[r²SCAN] P1 Pd6 Si1 Sr2 (R3̄m): plasma frequency = 3.22 eV, rms band velocity at the Fermi level = 4.38 ×10⁵ m/s, electrical resistivity times electron MFP = 23.2 ×10⁻¹⁶ Ω m², ħω_p,min = 2.53 eV, ħω_p (max) = 3.52 eV, ρ_0λ along the best axis = 20.0 ×10⁻¹⁶ Ω m²
[r²SCAN] Au2 In4 La3 (C2/m): plasma frequency = 2.29 eV, rms band velocity at the Fermi level = 3.02 ×10⁵ m/s, electrical resistivity times electron MFP = 31.1 ×10⁻¹⁶ Ω m², ħω_p,min = 1.94 eV, ħω_p (max) = 2.65 eV, ρ_0λ along the best axis = 23.1 ×10⁻¹⁶ Ω m²
[r²SCAN] Ag3 O6 Se1 (Cmc2₁): plasma frequency = 1.13 eV, rms band velocity at the Fermi level = 2.19 ×10⁵ m/s, electrical resistivity times electron MFP = 91.0 ×10⁻¹⁶ Ω m², ħω_p,min = 0.54 eV, ħω_p (max) = 1.79 eV, ρ_0λ along the best axis = 38.4 ×10⁻¹⁶ Ω m²
[r²SCAN] Co1 Mn2 S4 (C2/m): plasma frequency = 2.24 eV, rms band velocity at the Fermi level = 2.94 ×10⁵ m/s, electrical resistivity times electron MFP = 31.5 ×10⁻¹⁶ Ω m², ħω_p,min = 1.56 eV, ħω_p (max) = 2.53 eV, ρ_0λ along the best axis = 25.1 ×10⁻¹⁶ Ω m²
[r2SCAN+rVV10] La4B2CI5 (C2/m): plasma frequency = 1.52 eV, rms band velocity at the Fermi level = 5.10 ×10⁵ m/s, electrical resistivity times electron MFP = 116 ×10⁻¹⁶ Ω m², ħω_p,min = 0.06 eV, ħω_p (max) = 2.62 eV, ρ_0λ along the best axis = 39.1 ×10⁻¹⁶ Ω m²
[r2SCAN+rVV10] As1 Bi1 Ga1 Sr2 (P2₁/m): plasma frequency = 2.34 eV, rms band velocity at the Fermi level = 4.14 ×10⁵ m/s, electrical resistivity times electron MFP = 38.8 ×10⁻¹⁶ Ω m², ħω_p,min = 0.66 eV, ħω_p (max) = 3.66 eV, ρ_0λ along the best axis = 16.3 ×10⁻¹⁶ Ω m²
[r²SCAN] WCrIr6 (P4/mmm): plasma frequency = 5.74 eV, rms band velocity at the Fermi level = 5.79 ×10⁵ m/s, electrical resistivity times electron MFP = 9.31 ×10⁻¹⁶ Ω m², ħω_p,min = 5.70 eV, ħω_p (max) = 5.76 eV, ρ_0λ along the best axis = 9.14 ×10⁻¹⁶ Ω m²
[r²SCAN] Nb2 Rh3 Zn1 (P4/mmm): plasma frequency = 6.23 eV, rms band velocity at the Fermi level = 5.57 ×10⁵ m/s, electrical resistivity times electron MFP = 7.41 ×10⁻¹⁶ Ω m², ħω_p,min = 5.71 eV, ħω_p (max) = 6.48 eV, ρ_0λ along the best axis = 6.64 ×10⁻¹⁶ Ω m²
[r2SCAN+rVV10] Sc2SbTe (P63/mmc): plasma frequency = 3.20 eV, rms band velocity at the Fermi level = 3.97 ×10⁵ m/s, electrical resistivity times electron MFP = 20.1 ×10⁻¹⁶ Ω m², ħω_p,min = 2.04 eV, ħω_p (max) = 3.64 eV, ρ_0λ along the best axis = 15.9 ×10⁻¹⁶ Ω m²
[r2SCAN+rVV10] As3 La6 Sb2 Se1 (C2/m): plasma frequency = 2.68 eV, rms band velocity at the Fermi level = 6.19 ×10⁵ m/s, electrical resistivity times electron MFP = 43.1 ×10⁻¹⁶ Ω m², ħω_p,min = 2.51 eV, ħω_p (max) = 2.80 eV, ρ_0λ along the best axis = 38.9 ×10⁻¹⁶ Ω m²
[r²SCAN] Au4 Ca1 Cu1 Zn2 (R3̄m): plasma frequency = 5.94 eV, rms band velocity at the Fermi level = 8.63 ×10⁵ m/s, electrical resistivity times electron MFP = 13.0 ×10⁻¹⁶ Ω m², ħω_p,min = 3.91 eV, ħω_p (max) = 6.73 eV, ρ_0λ along the best axis = 10.3 ×10⁻¹⁶ Ω m²
[r²SCAN] Hf4 Mn1 Ru3 (Pmmm): plasma frequency = 4.48 eV, rms band velocity at the Fermi level = 6.41 ×10⁵ m/s, electrical resistivity times electron MFP = 16.8 ×10⁻¹⁶ Ω m², ħω_p,min = 3.97 eV, ħω_p (max) = 4.76 eV, ρ_0λ along the best axis = 14.8 ×10⁻¹⁶ Ω m²
[r²SCAN] Ba1 Ca2 Ga2 (C2/m): plasma frequency = 2.05 eV, rms band velocity at the Fermi level = 2.75 ×10⁵ m/s, electrical resistivity times electron MFP = 34.7 ×10⁻¹⁶ Ω m², ħω_p,min = 1.85 eV, ħω_p (max) = 2.15 eV, ρ_0λ along the best axis = 30.3 ×10⁻¹⁶ Ω m²
[r²SCAN] Mn1 Mo1 Ti2 (P4/mmm): plasma frequency = 3.69 eV, rms band velocity at the Fermi level = 2.52 ×10⁵ m/s, electrical resistivity times electron MFP = 9.99 ×10⁻¹⁶ Ω m², ħω_p,min = 1.82 eV, ħω_p (max) = 4.33 eV, ρ_0λ along the best axis = 7.26 ×10⁻¹⁶ Ω m²
[r²SCAN] Mg1 Pd5 Y4 (P4/mmm): plasma frequency = 5.20 eV, rms band velocity at the Fermi level = 6.91 ×10⁵ m/s, electrical resistivity times electron MFP = 13.0 ×10⁻¹⁶ Ω m², ħω_p,min = 4.63 eV, ħω_p (max) = 5.46 eV, ρ_0λ along the best axis = 12.0 ×10⁻¹⁶ Ω m²
[r²SCAN] Ba3Ru(CN)3 (P63/m): plasma frequency = 1.48 eV, rms band velocity at the Fermi level = 2.99 ×10⁵ m/s, electrical resistivity times electron MFP = 67.7 ×10⁻¹⁶ Ω m², ħω_p,min = 0.67 eV, ħω_p (max) = 2.38 eV, ρ_0λ along the best axis = 25.6 ×10⁻¹⁶ Ω m²